Calculations on RuCo$_2$NiAl$_2$ in P3m1, trigonal with PET-OMat-S (machine-learned potential) yield a volume per atom of 12.1 Å³ per atom.